Calculations on USn3 in Pm-3m with HSE06 (remark: not the ground state; doubtful) yield a maximum atom-resolved spin moment of 2.604 Bohr magnetons, a Voigt-Reuss-Hill Poisson ratio ν_VRH of 0.303, a longitudinal wave speed cL in a polycrystal of 3.197 km/s, a speed of sound (shear waves, polycrystal) of 1.698 km/s and an elastic Debye temperature θD of 190.9 K. When USn3 (Pm-3m) is measured, the Debye temperature is 196 K (calorimetric, high-temperature limit, from heat capacity above the low-temperature region). With LDA, we obtain for MnCoSn2 in P6/mmm, #191 (magnetic moments in a 120° arrangement) a maximum atom-resolved spin moment of 1.833 Bohr magnetons. With LAK, we obtain for RbRuF6 in R-3m a maximum atom-resolved spin moment of 2.297 Bohr magnetons. Calculations on BaMoPO6 in P312, #149 with HSE06 yield a maximum atom-resolved spin moment of 0.852 Bohr magnetons. Calculations on Cs2NpBr6 in Fm-3m, #225 with HSE06 (remark: not the ground state) yield a maximum atom-resolved spin moment of 3.123 Bohr magnetons. With HSE06+D3(BJ), we obtain for Hf2VS4Te2 in Cm a maximum atom-resolved spin moment of 1.798 Bohr magnetons. With WC, we obtain for VCrO2 in R-3m, #166 (120° spiral magnetic order) a maximum atom-resolved spin moment of 2.344 Bohr magnetons and a magnetic energy difference ΔE vs. the FM-start calculation of -247.6 meV per Cr atom. With LDA, we obtain for NiCO5 in P1, #1 (90° spiral magnetic order) a maximum atom-resolved spin moment of 0.822 Bohr magnetons and a total energy relative to the ferromagnetically initialised calculation of -0.209 meV per Ni atom. Calculations on Cs3RbIr2Cl2Br10 in Pmm2, #25 (under 2 GPa) with HSE12 (remark: doubtful: the run may have ended in a false, metastable or unconverged electronic or spin state) yield a maximum atom-resolved spin moment of 0.746 Bohr magnetons. With HSE06, we obtain for Fr2CuCl5 in P4/mmm, #123 (-0.75% isotropic strain within the (001) plane) (remark: doubtful: the k-mesh, or the interpolation on it, may be too coarse) a maximum atom-resolved spin moment of 0.368 Bohr magnetons. Calculations on CrAsSe in Pca21, #29 (uudd state) with PBEsol yield a maximum atom-resolved spin moment of 2.832 Bohr magnetons and a magnetic energy difference ΔE vs. the FM-start calculation of 62.09 meV per Cr atom. Calculations on CrMn2I6 in C2/m (+0.5% biaxial strain in the (001) plane) with BEEF-vdW yield a maximum atom-resolved spin moment of 4.423 Bohr magnetons, an energy relative to the unstrained structure of 0.250 meV per atom and a half-trace of the in-plane stress tensor (compression negative) of 0.246 GPa. Calculations on In2TiFCl4 in P4/mmm, #123 with r2SCAN yield a maximum atom-resolved spin moment of 0.866 Bohr magnetons. Calculations on SrV3O8 in P21/m, #11 with HSE06 yield a maximum atom-resolved spin moment of 0.980 Bohr magnetons. Calculations on Sr3CuPtO6 in C2/c, #15 with r2SCAN yield a maximum atom-resolved spin moment of 0.597 Bohr magnetons. Calculations on TlNiScF6 in P312, #149 with SCAN+rVV10 yield a maximum atom-resolved spin moment of 1.760 Bohr magnetons.